Computed values

Within BEEF-vdW, CGeSi6 (space group P3m1) is found to have a density of states N(E) averaged over approximately E_F ± 0.2 eV of 0.093 states/eV per atom.
CuInSn (space group P2/m) (lattice fixed to that of AgInSn) was studied in PBEsol, where its density of states N(E) averaged over approximately E_F ± 0.2 eV equals 0.366 states/eV per atom, its Drude ħω_p (rms average over x, y and z) equals 6.581 eV and its mean ρ_0 × λ over crystal directions equals 11.94 10⁻¹⁶ Ω m².